O vacancy with 2 N in place of 2 O beside it near the interface of amorphous Al2O3 on bixbyite In2O3(001), 0.0 Å away from interface 1, within the bixbyite In₂O₃ | TASK (remark: one site in one model; shallow levels aren't counted; involves a charge at which two N have bonded as N2 or its anion; the defect moves or rebonds away from this site; includes a wider rearrangement of the stack; a charge that is stable in HSE06 wasn't tried in r2SCAN) | ground-state defect charge q for εF at the valence-band maximum of In₂O₃ (bixbyite): 6 e